At the r²SCAN level, BaCu₂GaAl₂ (space group Cmcm, no. 63) shows a C11 of 130 GPa, a C12 of 42.7 GPa, a C13 of 32.2 GPa, a C22 of 133 GPa, a C23 of 50.1 GPa and a C33 of 153 GPa.
According to r²SCAN, FePd₃Al₄ (space group P4/mmm, no. 123) has a volume per atom of 14 Å³ per atom.
At the r²SCAN level, PdCuZn₂ (space group P4/mmm, no. 123) shows a lightness (L*) of 85, a CIELAB red-green coordinate a* of 3, a b* of 28 and a chroma C* of 28.
At the r²SCAN+rVV10 level, CuSBr (space group P3̄m1, no. 164) shows a reflectivity (450 nm) of 10 %, a reflectivity (550 nm) of 5 %, a reflectivity (633 nm) of 65 % and a reflectivity (650 nm) of 72 %.
According to r²SCAN, SrCaSn3 (space group Cmcm) has an interband part of Im ε(ω) at a photon energy of 0.5 eV of 22, an interband part of Im ε(ω) at a photon energy of 0.75 eV of 19, an interband part of Im ε(ω) at a photon energy of 1 eV of 23, an interband part of Im ε(ω) at a photon energy of 1.25 eV of 19, an interband part of Im ε(ω) at a photon energy of 1.5 eV of 22 and an interband part of Im ε(ω) at a photon energy of 2 eV of 13.
At the r²SCAN+U level, BaPuO₂ (space group R3̄m, no. 166) shows a density of states at the Fermi level of 0.32 per eV per atom.
At the r²SCAN+U level, plutonium(III) oxybromide (space group P4/nmm, no. 129) shows a Br 4p orbital occupancy per atom of 5.3 and a centroid of the occupied Br 4p PDOS (E_VBM = 0) of -3.49 eV.
According to r²SCAN+rVV10, C36H26Br2N2O8 (space group P-1) has a formation enthalpy of -0.2 eV atom⁻¹.
At the r²SCAN + SOC level, lanthanum oxide hydroxide (space group P2₁/m, no. 11) shows a valence-band spin splitting of 0.00 meV, a spin-splitting parameter α of the valence band of 0.00 eV Å, a magnitude of the conduction-band spin splitting of 0.00 meV and a CB spin-splitting coefficient α of 0.00 eV Å.
At the r²SCAN level, Ti₂MnIr₂AuGa₂ (space group Pmm2, no. 25) shows a relative change in magnetic moment per unit volumetric strain, (dM/M)/(dV/V) of 2.17 and a bulk modulus of elasticity of 152 GPa.
According to r²SCAN, Y2In3Ga3 (space group Pmmm) has a C44 of 30.8 GPa, a C55 of 31.1 GPa and a C66 of 34.6 GPa.
According to r²SCAN, Na4GeO4 (space group P-1) has a mean atoms-in-molecules (AIM) charge on Na of 0.86 e, a mean atoms-in-molecules (AIM) charge on Ge of 2.34 e and a mean atoms-in-molecules (AIM) charge on O of -1.45 e.